Simulation summary

ωB97M-V/SMD//B3LYP-D4 run on wet-etch step in which aqueous HF2⁻ breaks the Zr-O bond of the ZrO2 cluster model Zr(OH)3-OZr(OH)3, pathway with the entering group first bound to the metal, at 1 M etchant with 2 more explicit waters (remark: this method missed its lab check; includes the metal's uptake of water; the metal may hold too few waters; forms with a further bridge, which can be much lower, were left out) finished: electronic energy ΔE of the prereaction complex referenced to the free reactants = -112.2 kJ mol⁻¹, ΔE‡_el (separated reactants → TS1, Zr-F bond formation) = -104.2 kJ mol⁻¹, electronic energy of INT1 (scissile bond intact, new group other than water bound to the metal) relative to the isolated reactants = -174.4 kJ mol⁻¹, TS2 electronic energy referenced to the free reactants (Zr-F bond-forming step) = -152.0 kJ mol⁻¹, ΔE_elec (separated reactants → Int2, bond intact, new metal-bound group other than H2O) = -215.9 kJ mol⁻¹, electronic energy change from the separated reactants to transition state 3 (hydrogen transfer) = -158.9 kJ mol⁻¹
ωB97M-V/SMD//B3LYP-D4 run on acidic Hf–O hydrolysis (cluster: Hf(OH)3-OHf(OH)3, model for: HfO2, etchant: aq. H3O⁺), 4 additional explicit water molecules, 1 M etchant, hydrolysis (remark: this method missed its lab check; includes the metal's uptake of water; the metal may hold too few waters; forms with a further bridge, which can be much lower, were left out) finished: electronic energy ΔE of the prereaction complex referenced to the free reactants = -224.7 kJ mol⁻¹, electronic barrier to Hf–O bond scission measured from the separated reactants = -162.0 kJ mol⁻¹, product complex (PC) electronic energy relative to infinitely separated reactants = -189.6 kJ mol⁻¹
ωB97M-V/SMD//B3LYP-D4 run on oxidation of a model Si(100) site by H2SO5 in water (Si-Si bond of SiHF-Si, edge of a Si10 cage with H caps), 3 extra explicit H2O, preassociated etchant at 1 mol/L, multistep oxidation (remark: this method missed its lab check) finished: electronic energy ΔE of the prereaction complex referenced to the free reactants = -29.0 kJ mol⁻¹, electronic energy of the first saddle point (Si–O bond making with H transfer) relative to the separated-reactant asymptote = 34.4 kJ mol⁻¹, electronic energy of the adduct intermediate relative to the separated reactants = 28.5 kJ mol⁻¹, ΔE(TS2) relative to separated reactants, Si-O formation with Si-Si and O-O cleavage and H transfer = 32.8 kJ mol⁻¹, product complex (PC) electronic energy relative to infinitely separated reactants = -544.9 kJ mol⁻¹
ωB97M-V/SMD//B3LYP-D4 run on OH⁻-mediated Si–N bond breaking in the Si(OH)3-NHSiH3 cluster model of silicon nitride in water, associative attack at 1 molar etchant, with 2 more water molecules included explicitly (remark: this method missed its lab check) finished: electronic energy ΔE of the prereaction complex referenced to the free reactants = -82.2 kJ mol⁻¹, ΔE‡_el (separated reactants → TS1, Si-O bond formation) = -32.6 kJ mol⁻¹, electronic energy ΔE of the first intermediate (an adduct) with the separated reactants as zero = -76.5 kJ mol⁻¹, electronic energy of the second saddle point (H transfer) relative to the separated-reactant asymptote = -30.8 kJ mol⁻¹, electronic energy of the second intermediate (adduct) relative to the isolated reactants = -46.7 kJ mol⁻¹, electronic energy of the third transition state (Si–N bond breaking with hydrogen transfer) with respect to the isolated reactants = -35.4 kJ mol⁻¹
ωB97M-V/SMD//B3LYP-D4 run on wet-etch step in which aqueous OH⁻ breaks the Al-O bond of the Al2O3 cluster model AlCl2(H2O)-OAl(OH)2(H2O), 3 additional explicit water molecules, 1 M etchant, hydrolysis (remark: this method missed its lab check; includes the metal's uptake of water; the metal may hold too few waters; forms with a further bridge, which can be much lower, were left out) finished: electronic energy ΔE of the prereaction complex referenced to the free reactants = -166.8 kJ mol⁻¹, electronic barrier to Al–O bond scission measured from the separated reactants = -128.2 kJ mol⁻¹, product complex (PC) electronic energy relative to infinitely separated reactants = -156.4 kJ mol⁻¹
ωB97M-V/SMD//B3LYP-D4 run on aqueous cleavage of the Si-O bond of Si-OH at a corner of the cage Si4O6, whose other corners bear H (a cluster model of SiO2) by water (helped by H3PO4), associative attack at 1 molar etchant, with 3 more water molecules included explicitly (remark: this method missed its lab check) finished: electronic energy ΔE of the prereaction complex referenced to the free reactants = -41.0 kJ mol⁻¹, ΔE‡_el (separated reactants → TS1, Si-O bond formation) = -14.3 kJ mol⁻¹, electronic energy ΔE of the first intermediate (an adduct) with the separated reactants as zero = -29.9 kJ mol⁻¹, electronic energy change from the separate reactants to transition state 3 (2 hydrogen transfers) = -7.2 kJ mol⁻¹, electronic energy ΔE of the third reaction intermediate (adduct) measured from the separated reactants = -33.6 kJ mol⁻¹, TS4 electronic energy relative to infinitely separated reactants (Si-O bond scission) = -19.9 kJ mol⁻¹
ωB97M-V/SMD//B3LYP-D4 run on H2F3⁻-mediated Si–N bond breaking in the Si(OH)2F-NHSiH3 cluster model of silicon nitride in water, associative attack at 1 molar etchant, with 3 more water molecules included explicitly (remark: this method missed its lab check) finished: electronic energy ΔE of the prereaction complex referenced to the free reactants = -58.2 kJ mol⁻¹, electronic energy of the first saddle point (Si–F bond making with H transfer) relative to the separated-reactant asymptote = -25.8 kJ mol⁻¹, electronic energy of the adduct intermediate relative to the separated reactants = -90.2 kJ mol⁻¹, electronic energy of the second saddle point (Si-N breaking) relative to the separated-reactant asymptote = -78.0 kJ mol⁻¹, product complex (PC) electronic energy relative to infinitely separated reactants = -110.2 kJ mol⁻¹
ωB97M-V/SMD//B3LYP-D4 run on the aqueous oxidation of the Si-Si bond of SiH(OH)2-SiH3 (a cluster model of silicon) by H2O2 with F⁻, 3 further explicit waters, etchant at 1 mol/L, its parts already together, multistep oxidation (remark: this method missed its lab check) finished: electronic energy ΔE of the prereaction complex referenced to the free reactants = -56.7 kJ mol⁻¹, electronic energy of the first saddle point (Si–O bond making with H transfer) relative to the separated-reactant asymptote = 0.4 kJ mol⁻¹, electronic energy of the adduct intermediate relative to the separated reactants = -3.2 kJ mol⁻¹, electronic energy of the second transition state relative to the separated reactants (Si-O forms, Si-Si breaks, O-O breaks and 2 H transfers) = 9.6 kJ/mol, product complex (PC) electronic energy relative to infinitely separated reactants = -607.5 kJ mol⁻¹
ωB97M-V/SMD//B3LYP-D4 run on aqueous Si–H hydrolysis on silicon with H3PO4 as promoter (cluster model: Si(SiH3)F2-H), associative attack at 1 molar etchant, with 3 more water molecules included explicitly (remark: this method missed its lab check) finished: electronic energy ΔE of the prereaction complex referenced to the free reactants = -39.6 kJ mol⁻¹, electronic energy of the first saddle point (Si–O bond making with H transfer) relative to the separated-reactant asymptote = 5.0 kJ mol⁻¹, electronic energy of the adduct intermediate relative to the separated reactants = -24.1 kJ mol⁻¹, second-transition-state electronic energy ΔE measured from the isolated reactants (Si–H bond scission accompanied by H transfer) = 30.8 kJ mol⁻¹, product complex (PC) electronic energy relative to infinitely separated reactants = -100.4 kJ mol⁻¹
ωB97M-V/SMD//B3LYP-D4 run on the aqueous cleavage of the Si-Ge bond of Si(GeH3)(OH)F-GeH3 (a cluster model of SiGe) by HF, 3 further explicit waters, etchant at 1 mol/L, associative path (remark: this method missed its lab check) finished: electronic energy ΔE of the prereaction complex referenced to the free reactants = -36.7 kJ mol⁻¹, electronic energy of TS1 (Si–F bond formation and 2 H transfers) relative to the separated reactants = -17.8 kJ mol⁻¹, electronic energy ΔE of the first intermediate (an adduct) with the separated reactants as zero = -39.3 kJ mol⁻¹, electronic energy of the second saddle point (Si-Ge breaking) relative to the separated-reactant asymptote = 7.7 kJ mol⁻¹, ΔEel(separated reactants → IM2, bond broken and new group on the central atom) = -4.6 kJ mol⁻¹, electronic energy change from the separate reactants to transition state 3 (2 hydrogen transfers) = 1.0 kJ mol⁻¹
ωB97M-V/SMD//B3LYP-D4 run on solution-phase oxidation of the Ge-Ge linkage of GeH(GeH3)(OH)-GeH3 (a molecular cluster representing germanium) by CH3C(O)OOH together with HF in water, 3 extra explicit H2O, preassociated etchant at 1 mol/L, multistep oxidation (remark: this method missed its lab check) finished: electronic energy ΔE of the prereaction complex referenced to the free reactants = -43.4 kJ mol⁻¹, electronic energy of the adduct intermediate relative to the separated reactants = -31.5 kJ mol⁻¹, product complex (PC) electronic energy relative to infinitely separated reactants = -432.2 kJ mol⁻¹
ωB97M-V/SMD//B3LYP-D4 run on H2O2-mediated oxidation of the SiGe model compound Ge(SiH3)2(OH)–H at the Ge–H bond in water, stepwise oxidative pathway, 1 M etchant, 3 added explicit waters (remark: this method missed its lab check) finished: electronic energy ΔE of the prereaction complex referenced to the free reactants = -34.1 kJ mol⁻¹, electronic energy of TS1 (Ge–O bond formation and 3 H transfers) relative to the separated reactants = 54.8 kJ mol⁻¹, electronic energy of the adduct intermediate relative to the separated reactants = 42.2 kJ mol⁻¹, product complex (PC) electronic energy relative to infinitely separated reactants = -423.2 kJ mol⁻¹
ωB97M-V/SMD//B3LYP-D4 run on 2HF-mediated cleavage of the Si–N bond in the SiO_xN_y cluster Si(OSiH3)(NH2)2–NHSiH3 in aqueous solution, associative reaction path, 1 M etchant as a preformed complex, 3 added explicit waters (remark: this method missed its lab check) finished: electronic energy ΔE of the prereaction complex referenced to the free reactants = -75.6 kJ mol⁻¹, ΔE‡_el (separated reactants → TS1, Si-F bond formation) = -64.0 kJ mol⁻¹, electronic energy ΔE of the first intermediate (an adduct) with the separated reactants as zero = -121.6 kJ mol⁻¹, TS2 electronic energy (2 × H transfer, vs. free reactants) = -110.7 kJ mol⁻¹, electronic energy of the second intermediate (adduct) relative to the isolated reactants = -150.9 kJ mol⁻¹, electronic energy of transition state 3, where the silicon–oxygen bond forms, relative to infinitely separated reactants = -126.6 kJ mol⁻¹
ωB97M-V/SMD//B3LYP-D4 run on aqueous-phase H3PO4 attack cleaving the Nb–N linkage of the NbO(OH)2-NHNbO(OH)2 cluster representing an oxidized niobium nitride surface, pathway with the entering group first bound to the metal, at 1 M etchant with 3 more explicit waters (remark: this method missed its lab check; includes the metal's uptake of water; the metal may hold too few waters; forms with a further bridge, which can be much lower, were left out) finished: electronic energy ΔE of the prereaction complex referenced to the free reactants = -163.9 kJ mol⁻¹, ΔE‡_el (separated reactants → TS1, Nb-O bond formation) = -153.1 kJ mol⁻¹, electronic energy of INT1 (scissile bond intact, new group other than water bound to the metal) relative to the isolated reactants = -168.7 kJ mol⁻¹, electronic energy of the second saddle point (H transfer) relative to the separated-reactant asymptote = -140.2 kJ mol⁻¹, ΔE_elec (separated reactants → Int2, bond intact, new metal-bound group other than H2O) = -196.7 kJ mol⁻¹, electronic energy ΔE of the third TS (rupture of the Nb–N bond) measured from the isolated reactants = -171.6 kJ mol⁻¹
ωB97M-V/SMD//B3LYP-D4 run on the aqueous cleavage of the Si-Si bond of SiF3-SiH2CH3 (a cluster model of carbon-doped silicon) by HF, 3 further explicit waters, etchant at 1 mol/L, associative path (remark: this method missed its lab check) finished: electronic energy ΔE of the prereaction complex referenced to the free reactants = -24.6 kJ mol⁻¹, electronic energy of the first saddle point (Si–F bond making with H transfer) relative to the separated-reactant asymptote = -18.8 kJ mol⁻¹, electronic energy of the adduct intermediate relative to the separated reactants = -46.6 kJ mol⁻¹, ΔE(TS2) relative to separated reactants, Si-Si bond cleavage with 2 H transfers = 80.7 kJ mol⁻¹, product complex (PC) electronic energy relative to infinitely separated reactants = -155.6 kJ mol⁻¹
ωB97M-V/SMD//B3LYP-D4 run on the aqueous cleavage of the Si-N bond of Si(CH3)(NH2)2-NHSiH3 (a cluster model of SiCN) by H2F3⁻, 3 further explicit waters, etchant at 1 mol/L, associative path (remark: this method missed its lab check) finished: electronic energy ΔE of the prereaction complex referenced to the free reactants = -84.4 kJ mol⁻¹, ΔE‡_el (separated reactants → TS1, Si-F bond formation) = -66.6 kJ mol⁻¹, electronic energy ΔE of the first intermediate (an adduct) with the separated reactants as zero = -118.9 kJ mol⁻¹, TS2 electronic energy (2 × H transfer, vs. free reactants) = -100.4 kJ mol⁻¹, electronic energy of the second intermediate (adduct) relative to the isolated reactants = -140.2 kJ mol⁻¹, electronic energy of transition state 3, where the silicon–fluorine bond forms, relative to infinitely separated reactants = -106.6 kJ mol⁻¹
ωB97M-V/SMD//B3LYP-D4 run on the aqueous cleavage of the Si-O bond of Si(OH)3-OB(OH)2 (a cluster model of borosilicate glass) by water (helped by NH3), 3 further explicit waters, etchant at 1 mol/L, associative path (remark: this method missed its lab check) finished: electronic energy ΔE of the prereaction complex referenced to the free reactants = -63.4 kJ mol⁻¹, electronic energy of the first saddle point (Si–O bond making with H transfer) relative to the separated-reactant asymptote = -21.2 kJ mol⁻¹, electronic energy of the adduct intermediate relative to the separated reactants = -52.5 kJ mol⁻¹, electronic energy of the second saddle point (Si-O breaking) relative to the separated-reactant asymptote = -27.9 kJ mol⁻¹, product complex (PC) electronic energy relative to infinitely separated reactants = -64.5 kJ mol⁻¹
ωB97M-V/SMD//B3LYP-D4 run on aqueous cleavage of the Ge-Ge bond of Ge(OH)-Ge at a corner of a ten-atom germanium cage capped with H, as on a (111) face (a cluster model of germanium), by HF2⁻, associative attack at 1 molar etchant, with 3 more water molecules included explicitly (remark: this method missed its lab check) finished: electronic energy ΔE of the prereaction complex referenced to the free reactants = -37.9 kJ mol⁻¹, electronic energy of the first saddle point (Ge–F bond making with H transfer) relative to the separated-reactant asymptote = 30.5 kJ mol⁻¹, electronic energy ΔE of the first intermediate (an adduct) with the separated reactants as zero = 29.7 kJ mol⁻¹, ΔEel(separated reactants → IM2, bond broken and new group on the central atom) = 46.4 kJ mol⁻¹, electronic energy change from the separate reactants to transition state 3 (2 hydrogen transfers) = 68.5 kJ mol⁻¹, electronic energy of the third intermediate, bond-cleaved species carrying a new group on the central atom, measured from the separated reactants = 66.3 kJ mol⁻¹
ωB97M-V/SMD//B3LYP-D4 run on wet-etch step in which HF in water breaks the Ge-O bond of the GeO2 cluster model Ge(OH)3-OGe(OH)3, associative attack at 1 molar etchant, with 4 more water molecules included explicitly (remark: this method missed its lab check) finished: electronic energy ΔE of the prereaction complex referenced to the free reactants = -66.6 kJ mol⁻¹, ΔE‡_el (separated reactants → TS1, Ge-F bond formation) = -47.9 kJ mol⁻¹, electronic energy of the adduct intermediate relative to the separated reactants = -73.5 kJ mol⁻¹, relative electronic energy of transition state 2 (Ge-O scission and H transfer, separated reactants as zero) = -40.4 kJ mol⁻¹, product complex (PC) electronic energy relative to infinitely separated reactants = -67.4 kJ mol⁻¹
ωB97M-V/SMD//B3LYP-D4 run on oxidation of the Ge–Si bond in the SiGe cluster model Ge(SiH3)(OH)2-SiH3 by H2O2 in aqueous solution, 1 M etchant solution, multistep oxidation mechanism, no additional H₂O modeled explicitly (remark: this method missed its lab check) finished: electronic energy ΔE of the prereaction complex referenced to the free reactants = -27.0 kJ mol⁻¹, electronic energy of the first saddle point (Ge–O bond making with H transfer) relative to the separated-reactant asymptote = 61.9 kJ mol⁻¹, electronic energy ΔE of the first intermediate (an adduct) with the separated reactants as zero = 39.7 kJ mol⁻¹, electronic energy of the second transition state relative to the separated reactants (Si-O forms and Ge-O breaks) = 56.1 kJ/mol, electronic energy of the second intermediate relative to the separated reactants (with the bond whole) = 41.4 kJ/mol, electronic energy ΔE of the third TS (rupture of the Ge–Si bond) measured from the isolated reactants = 55.0 kJ mol⁻¹
ωB97M-V/SMD//B3LYP-D4 run on the aqueous cleavage of the Ga-O bond of Ga(OH)F(H2O)-OGa(OH)2(H2O) (a cluster model of Ga2O3) by HF with H3O⁺, 3 further explicit waters, etchant at 1 mol/L, its parts already together, a path on which the metal first binds the new group (remark: this method missed its lab check; includes the metal's uptake of water; the metal may hold too few waters; forms with a further bridge, which can be much lower, were left out) finished: electronic energy ΔE of the prereaction complex referenced to the free reactants = -151.8 kJ mol⁻¹, ΔE‡_el (separated reactants → TS1, Ga-F bond formation) = -131.9 kJ mol⁻¹, electronic energy of INT1 (scissile bond intact, new group other than water bound to the metal) relative to the isolated reactants = -177.1 kJ mol⁻¹, electronic energy of the second saddle point (H transfer) relative to the separated-reactant asymptote = -126.7 kJ mol⁻¹, ΔE_elec (separated reactants → Int2, bond intact, new metal-bound group other than H2O) = -140.7 kJ mol⁻¹, electronic energy ΔE of the third TS (rupture of the Ga–O bond) measured from the isolated reactants = -129.1 kJ mol⁻¹
ωB97M-V/SMD//B3LYP-D4 run on aqueous reaction SiF3-NHSi(NH2)3 + HF + H3O⁺ (Si–N cleavage, silicon nitride cluster model), associative reaction path, 1 M etchant as a preformed complex, 3 added explicit waters (remark: this method missed its lab check) finished: electronic energy ΔE of the prereaction complex referenced to the free reactants = -94.2 kJ mol⁻¹, electronic energy of TS1 (Si–F bond formation and 2 H transfers) relative to the separated reactants = -90.5 kJ mol⁻¹, electronic energy ΔE of the first intermediate (an adduct) with the separated reactants as zero = -161.1 kJ mol⁻¹, electronic energy of the second saddle point (H transfer) relative to the separated-reactant asymptote = -110.3 kJ mol⁻¹, electronic energy of the second intermediate (adduct) relative to the isolated reactants = -140.0 kJ mol⁻¹, electronic energy of transition state 3, where the silicon–oxygen bond forms, relative to infinitely separated reactants = -130.3 kJ mol⁻¹
ωB97M-V/SMD//B3LYP-D4 run on Si–O bond cleavage in SiH(GeH3)2-OH (a cluster model of SiGe) by HF together with H3O⁺ in aqueous solution, associative reaction path, 1 M etchant as a preformed complex, 3 added explicit waters (remark: this method missed its lab check) finished: electronic energy ΔE of the prereaction complex referenced to the free reactants = -40.9 kJ mol⁻¹, electronic energy of TS1 (Si–F bond formation and 3 H transfers) relative to the separated reactants = -10.6 kJ mol⁻¹, electronic energy of the adduct intermediate relative to the separated reactants = -54.7 kJ mol⁻¹, product complex (PC) electronic energy relative to infinitely separated reactants = -64.8 kJ mol⁻¹
ωB97M-V/SMD//B3LYP-D4 run on aqueous-phase oxidation of the Ge-Ge bond of GeH2(OH)-GeH3 (Ge cluster model) by H2O2 + F⁻, 3 more explicit waters, c(etchant) = 1 mol/L, etchant preassembled, oxidation in one step (remark: this method missed its lab check) finished: electronic energy ΔE of the prereaction complex referenced to the free reactants = -42.3 kJ mol⁻¹, electronic energy of the transition state relative to the separated reactants (2 Ge-O bonds form, Ge-Ge breaks, O-O breaks and H transfer) = 89.1 kJ/mol, product complex (PC) electronic energy relative to infinitely separated reactants = -414.5 kJ mol⁻¹
ωB97M-V/SMD//B3LYP-D4 run on scission of the Si–O bond in the borosilicate glass model cluster Si(OH)3-OB(OH)2 by aqueous H2F3⁻, associative attack at 1 molar etchant, with 3 more water molecules included explicitly (remark: this method missed its lab check) finished: electronic energy ΔE of the prereaction complex referenced to the free reactants = -66.6 kJ mol⁻¹, ΔE‡_el (separated reactants → TS1, Si-F bond formation) = -39.9 kJ mol⁻¹, electronic energy of the adduct intermediate relative to the separated reactants = -54.4 kJ mol⁻¹, E_elec of transition state TS2 (Si–O cleavage with 2-fold H transfer) relative to the sum of the isolated reactant energies = -42.1 kJ mol⁻¹, product complex (PC) electronic energy relative to infinitely separated reactants = -89.1 kJ mol⁻¹